{"formula": "amorphous SiO2 film surface with an areal OH density of 4.1/nm²", "case": "reaction [C2H3O2]* + MoCl5 → Cl* + [C2H3O2]MoCl4 at a full inhibitor layer of acetic acid (bound by AcOH + OH* → C2H3O2* + H2O; 3.4 per nm²), 1.45 nm² cell, gas at 10 Pa", "xc": "transition-state theory on HSE06-D3(BJ)//r2SCAN+rVV10", "remark": "not checked against measurements; one patch of a glass that a learned potential made; the slab has a lower form; with estimated vibrations", "Arrhenius activation energy of desorption of the gaseous product (400 °C) [eV]": 0.85, "log10 of the rate constant of desorption of the gaseous product in s⁻¹ (400 °C)": 12.1}